- ZnAs2O4 in P21/c, interstitial O, in the growth that favours it most: r2SCAN+rVV10 with HSE06 band edges (remark: further charges may be stable) formation energy at the VBM for charge state 0 0.97 eV, formation energy at the VBM for charge state -2 7.87 eV
- ScInTe3 in #36, In_Te, under growth conditions most conducive to the defect, on the 4a site at (0, 0.06, 0.75): r2SCAN+rVV10 with HSE06 band edges (remark: further charges may be stable) formation energy at the VBM for charge state +3 1.57 eV, formation energy at the VBM for charge state +2 1.98 eV, formation energy at the VBM for charge state +1 1.59 eV, formation energy at the VBM for charge state 0 2.31 eV, formation energy at the VBM for charge state -1 2.99 eV
- CdZn4S5 in #156, Li_Cd, under growth conditions most conducive to the defect, on the 1a site at (0, 0, 0.21): r2SCAN with HSE06 band edges (remark: further charges may be stable) formation energy at the VBM for charge state +1 0.93 eV, formation energy at the VBM for charge state -1 0.81 eV
- Fr2ZrW3O12 in C2, interstitial Zr, in the growth that favours it most: r2SCAN with HSE06 band edges formation energy at the VBM for charge state +4 -7.89 eV, formation energy at the VBM for charge state +3 -4.91 eV